{"formula": "CaAg2SiSe4 (100) surface", "sg": "I222", "case": "slab thickness = 14.1 Å", "xc": "GGA-PBEsol", "remark": "doubtful: the cells may differ in a second way, such as a distortion that only some of them made, so their differences needn't come from the stated change", "surface energy [J/m²]": 0.21}
{"formula": "Ti4W (001) surface", "sg": "P21/m", "case": "slab thickness = 13.8 Å", "xc": "r2SCAN+SOC", "remark": "doubtful: it includes the strain energy of another functional's geometry", "surface energy [J/m²]": 2.06}
{"formula": "Ga2SiSe (110) surface", "sg": "I-42d", "case": "slab thickness = 8.0 Å", "xc": "optPBE-vdW", "remark": "doubtful: it includes the strain energy of another functional's geometry", "surface energy [J/m²]": 0.70}
{"formula": "Hf2ZnIn (110) surface", "sg": "P4/mmm", "case": "slab thickness = 6.4 Å", "xc": "HISS", "remark": "doubtful: it includes the strain energy of another functional's geometry", "surface energy [J/m²]": 1.63}
{"formula": "WCo (11-20) surface", "sg": "R-3m", "case": "slab thickness = 8.0 Å", "xc": "r²SCAN", "surface energy [J/m²]": 2.73}
{"formula": "Mg2Pb2SnS5 (11-20) surface", "sg": "R-3m", "case": "slab thickness = 7.9 Å", "xc": "GGA-PBEsol", "surface energy [J/m²]": 0.37}
{"formula": "Ga2AlPAs2", "sg": "Imm2", "case": "(010) surface, 4.0 Å film", "xc": "r²SCAN", "surface energy [J/m²]": 0.66}
{"formula": "Zr2RhAu6 (010) surface", "sg": "C2/m", "case": "slab thickness = 5.8 Å", "xc": "r2SCAN+SOC", "remark": "doubtful: it includes the strain energy of another functional's geometry", "surface energy [J/m²]": 1.63}
{"formula": "In3Se2S2 (001) surface", "sg": "C2/m", "case": "slab thickness = 19.9 Å", "xc": "GGA-PBEsol", "surface energy [J/m²]": 0.26}
{"formula": "Au2Ag7 (10-10) surface", "sg": "P-62m", "case": "slab thickness = 13.7 Å", "xc": "HSE12s", "remark": "doubtful: it includes the strain energy of another functional's geometry", "surface energy [J/m²]": 0.75}
{"formula": "L10 NiFe (110) surface", "sg": "P4/mmm", "case": "slab thickness = 5.2 Å", "xc": "r2SCAN+rVV10", "remark": "doubtful: it includes the strain energy of another functional's geometry", "surface energy [J/m²]": 2.85}
{"formula": "avogadrite (potassium tetrafluoroborate)", "sg": "Pnma", "case": "(100) face, slab thickness = 13.0 Å", "xc": "rev-vdW-DF2", "remark": "doubtful: it includes the strain energy of another functional's geometry", "surface energy [J/m²]": 0.31}